First-principles data

Calculations on trigonal CaZnPb (P3m1, No. 156) with r²SCAN yield a formation energy from the elements of -0.43 eV atom⁻¹.
With r²SCAN, we obtain for GdPdPt (Pnma) a formation energy from the elements of -0.97 eV atom⁻¹.
With r2SCAN+D4, we obtain for triclinic SbBr4Cl (P-1, No. 2) a formation energy from the elements of -0.52 eV atom⁻¹.
Calculations on Sr3La2Mn2O9 (I4mm) with r2SCAN+U yield a formation energy from the elements of -3.00 eV atom⁻¹.
With r²SCAN, we obtain for orthorhombic UOsAl (Cmcm, No. 63) a formation energy from the elements of -0.41 eV atom⁻¹.
Calculations on tetragonal LiPdHg2Bi2 (P4222, No. 93) with GGA-PBE yield a formation energy from the elements of -0.21 eV atom⁻¹.
Calculations on monoclinic Mg(ClO4)2 (P21/c, No. 14) with r²SCAN yield a formation energy from the elements of -0.53 eV atom⁻¹. In the lab, Mg(ClO4)2 (P21/c) shows a formation enthalpy of -588.5 kJ/mol (298 K).
Calculations on monoclinic BaPbWO5 (C2/m, No. 12) with r²SCAN yield a formation energy from the elements of -2.40 eV atom⁻¹.
Calculations on orthorhombic LiTlSnO4 (Imma, No. 74) with r²SCAN yield a formation energy from the elements of -1.51 eV atom⁻¹.
Calculations on KAuSe2 (P4/mbm) with GGA-PBE yield a formation energy from the elements of -0.60 eV atom⁻¹.
With GGA-PBE, we obtain for tetragonal Re3S2Cl5 (I-4, No. 82) a formation energy from the elements of -0.67 eV atom⁻¹.
With r2SCAN+U, we obtain for monoclinic AgVF7 (C2/m, No. 12) a formation energy from the elements of -2.29 eV atom⁻¹.
Calculations on MnGaO3 (C2/m) with r2SCAN+U+rVV10 yield a formation energy from the elements of -2.06 eV atom⁻¹.
Calculations on GaS (Pnnm) with r²SCAN yield a formation energy from the elements of -0.71 eV atom⁻¹. When GaS (P63/mmc) is measured, the formation enthalpy is -50 kcal/mol (298 K).
With r²SCAN, we obtain for Cr5GaGe2 (I4/mcm) (no spin) a formation energy from the elements of 0.18 eV atom⁻¹.
With r²SCAN, we obtain for DyLuS2 (P4/mmm) a formation energy from the elements of -2.16 eV atom⁻¹.